formula & case & functional & remark & base-10 logarithm of the uptake rate on W(110) relative to Si3N4 at 150 °C & base-10 logarithm of the uptake rate on W(110) relative to Si3N4 at 250 °C & base-10 logarithm of the uptake rate on W(110) relative to Si3N4 at 350 °C \\
\hline
bare W(110) vs. amorphous Si3N4, NH2 and NH densities 4.3 and 4.3 nm⁻² & initial uptake of AlCl3 after the inhibitor aniline (100 Pa; a layer with a one-molecule gap in each cell wherever it stays), precursor at 10 Pa & transition-state theory on optB88-vdW//r²SCAN+rVV10 (no better than guessing on published processes) & r2SCAN+rVV10 missed its lab check on sticking probabilities; first steps on ideal surfaces, not a film's selectivity; one patch of a glass that a learned potential made; the slab has a lower form; this approach missed its lab check on selectivity; uptake on Si3N4 may be too high; uptake on W(110) may be too high & 0.0 & 0.0 & 0.0 \\